According to DFT (r2SCAN), C on Si's site next to S on O's site in alpha-quartz SiO2 [P3221] (charge 0, C1 symmetry, local vibrational mode: the 2nd highest of 3, in a phonon gap) (remark: may lie within the host's longitudinal optical band) has a share of the mode's kinetic energy (on the defect's C) of 0.33, a share of the mode's kinetic energy (on an O 1.39 Å from the defect's C, the higher in share of 2 such) of 0.15, a share of the mode's kinetic energy (on an O 1.37 Å from the defect's C) of 0.12, a share of the mode's kinetic energy (on an O 1.39 Å from the defect's C, the lower in share of 2 such) of 0.11, a share of the mode's kinetic energy (on a nearby Si, the higher in share of 2 such) of 0.08 and a share of the mode's kinetic energy (on a nearby Si, the lower in share of 2 such) of 0.08.
At the DFT (r2SCAN) level, the C–O complex (C_i–O_i) in elemental silicon (charge 0, Cs symmetry, local vibrational mode: the 5th highest of 5) shows a share of the mode's kinetic energy (on a Si 1.78 Å from the defect's C, the higher in share of 2 such) of 0.20, a share of the mode's kinetic energy (on a Si 1.78 Å from the defect's C, the lower in share of 2 such) of 0.20, a share of the mode's kinetic energy (on the defect's O) of 0.19, a share of the mode's kinetic energy (on a Si 1.75 Å from the defect's O) of 0.14 and a share of the mode's kinetic energy (on a Si 1.76 Å from the defect's C) of 0.09.
According to DFT (r2SCAN), the C–N complex (C_i–N_i) in 4H-carborundum (4H polytype, charge -1, C1 symmetry, local vibrational mode: the 5th highest of 7) (remark: may lie within the host's longitudinal optical band) has a share of the mode's kinetic energy (on a C 1.51 Å from the defect's C) of 0.26, a share of the mode's kinetic energy (on a C 1.45 Å from the defect's N) of 0.23, a share of the mode's kinetic energy (on the defect's N) of 0.14 and a share of the mode's kinetic energy (on the defect's C) of 0.04.
At the DFT (r2SCAN) level, the H–N complex (H_i–N_i) in monoclinic hafnium(IV) oxide [P21/c, no. 14] (charge +2, C1 symmetry, local vibrational mode: the 2nd highest of 4, a bend or wag of H across its bond to N) (remark: the structure may be metastable in r2SCAN) shows a share of the mode's kinetic energy (on the defect's H) of 0.93, a share of the mode's kinetic energy (on an O 1.43 Å from the defect's N) of 0.04 and a share of the mode's kinetic energy (on the defect's N) of 0.02.